Computed values

- La diffusion along the Σ5 (210)[001] symmetric tilt grain boundary in fcc Rh: RPBE (remark: the same calculation in r2SCAN missed its lab check; may depend on the cell's width) minimum activation energy over directions, referenced to bulk diffusion 0.53 eV, ΔQ + E_seg for the direction of lowest activation energy, with ΔQ = Qgb − Q_bulk -2.58 eV